We ran HLE17 on the (100) surface of SrRh2Ga2 (P4/nmm) (6.5 Å film) and found that its work function is 4.03 eV. We ran r2SCAN+rVV10 on intermetallic Ru₂NiAl₃ (101) (P4/mmm) (film thickness 8.4 Å) and found that its work function is 4.03 eV. When the (101) surface of Au5Cu4Ge (P4/mmm) (12.2 Å film) is calculated with HSE06, the work function is 4.54 eV. We ran LDA on the (100) surface of CaPdGa2Ge (I4mm) (4.1 Å film) and found that its work function is 3.65 eV. We ran HSE06 on a slab model of the (100) surface of intermetallic Y₂RhNiAl (roughly 8 angstroms thick, using the ordered phase's crystallographic axes, outermost aluminum atoms replaced by gallium) (remark: doubtful: this k-mesh is coarse for a metal) and found that its work function is 3.48 eV. We ran HSE06 on the (112̄0) surface of scandium indium selenide Sc₂InSe (P6₃/mmc) (film thickness 3.6 Å) and found that its work function is 3.69 eV. We ran PBEsol on a slab model of the (110) surface of intermetallic SrTl (≈8-Å-thick layer) and found that its work function is 3.27 eV. We ran LDA on U₂AsN₂ (112̄0) (P3̄m1) (film thickness 3.8 Å) and found that its work function is 3.27 eV.